Q: What does mBEEF give for In2CaSb [P4/mmm, no. 123] (at a pressure of 3 GPa)?
A: The V/N is 25 Å3/atom.

Task: estimate the SevenNet-0 (machine-learned potential) result for AlFeMn14 [Amm2, no. 38] (remark: without LO-TO splitting).
Answer: highest phonon wavenumber at q = 0 (without LO–TO splitting) 411 1/cm

Task: estimate the r²SCAN result for Ga3In2As2P3 [Imm2, no. 44].
Answer: formation energy -0.4 eV per atom

Q: What does r²SCAN give for TlFeRuTa [F-43m, no. 216]?
A: The second-order elastic constant C44 is 107.7 GPa, the polycrystalline Poisson's ratio ν (Hill average) is 0.311, the polycrystalline longitudinal sound velocity is 4.904 km s⁻¹, the polycrystalline transverse sound velocity is 2.566 km s⁻¹ and the Θ_D (elastic) is 343.3 K.

Task: estimate the LDA result for AlNa2H5 [P4/mmm, no. 123].
Answer: V/N 11 Å3/atom

Task: estimate the r²SCAN result for ScZn2LiO4 [I-42m, no. 121].
Answer: electron effective mass m* 0.41 m_e

Q: What does WC give for WMnP2 [P63/mmc, no. 194]?
A: The density of states N(E) averaged over approximately E_F ± 0.2 eV is 0.499 states/eV per atom and the largest atomic spin magnetic moment is 1.569 μ_B.

Task: estimate the HSE06 result for MgLa3Ru [Pm-3m] (-0.5% biaxial strain in the (001) plane).
Answer: computed electronic band gap 0.0 eV

As measured, NaCl (Fm-3m) has an exciton binding energy of 0.8 eV (298 K, optical absorption). As measured, NaCl (halite) has a refractive index of 1.544 (visible).
Task: estimate the HSE06+BSE result for NaCl [R3m, no. 160].
Answer: binding energy E_b of the lowest-energy direct exciton 1.349 eV, lowest bright exciton energy 4.879 eV and index of refraction at 589 nm (excitons included) 1.618

Q: What does MACE-MPA-0 (machine-learned potential) give for Ba2ZnAl [Imm2] (-2.25% biaxial strain in the (100) plane)?
A: The V/N is 32 Å3/atom.

Q: What does r²SCAN give for Sn5STe4 [R-3m] (+1% biaxial strain in the (10-10) plane)?
A: The unit-cell edge length a is 4.414 angstrom, the unit cell dimension c is 54.53 angstrom, the mass density is 6.094 g/cc, the mean NN distance is 3.105 angstrom, the shortest S nearest-neighbour distance is 2.946 angstrom and the longest S bond length in the first coordination shell is 2.991 angstrom.

Task: estimate the PBEsol result for AlB2-type CrB2 (under biaxial strain of -1% in the (0001) plane).
Answer: net spin moment 0.2 Bohr magnetons per atom